| Crystal | Space group | Case | Theory | Remark | Result |
|---|---|---|---|---|---|
| Zn3Ge3P4Cl4 | No. 44 | - | vdW-DF | - | hole mass (harmonic mean over directions) 0.537 m_e |
| In2GaAl3Sb3As3 | No. 8 | - | DFT-r2SCAN | doubtful: the gap is so narrow that the bands may be inverted | hole mass (harmonic mean over directions) 0.112 m_e |
| NaZnCO3F | No. 187 | - | DFT-r2SCAN | doubtful | hole mass (harmonic mean over directions) 2.486 m_e |
| WMo3S3Se5 | No. 156 | -2.4% biaxial strain parallel to (0001) | PBE+D3(BJ) | doubtful: the gap is so narrow that the bands may be inverted | hole mass (harmonic mean over directions) 1.322 m_e |
| Sn2LaNbO6 | No. 12 | - | DFT-PBE | doubtful | hole mass (harmonic mean over directions) 1.024 m_e |
| SnGe3Si2N8 | No. 6 | - | DFT-PBE | doubtful | hole mass (harmonic mean over directions) 1.596 m_e |
| SnSi4C5 | No. 160 | +1% biaxial strain parallel to (10-10) | GFN1-xTB (tight binding) | - | hole mass (harmonic mean over directions) 1.006 m_e; energy relative to the unstrained cell 3.081 meV/atom; mean in-plane stress, positive in tension 4.179 GPa |
| ScGa4Al3N8 | No. 6 | -3% strain along [100], no Poisson relaxation | DFT-PBEsol | - | hole mass (harmonic mean over directions) 0.705 m_e; energy relative to the unstrained cell 10.64 meV/atom; uniaxial stress, positive in tension -9.915 GPa |